We ran HSE06 ΔSCF on r2SCAN+rVV10 geometries on a C atom (in a molecule with no bond to the surface; bonded to H, 2 C and Hf; one of 8 alike) of intact adsorbed Hf(MeCp)2Me(OMe) on CH₃-functionalized a-SiO₂ with 4.1 Si-CH₃ sites per nm² (coverage 0.69 per nm²) (remark: not checked against measurements; one small patch, and a learned potential made the glass) and found that its core-level C 1s binding-energy shift (relative to C bonded to H, 2 C and Hf in gaseous Hf(MeCp)2Me(OMe), a mean over 8 such atoms) is -0.82 eV.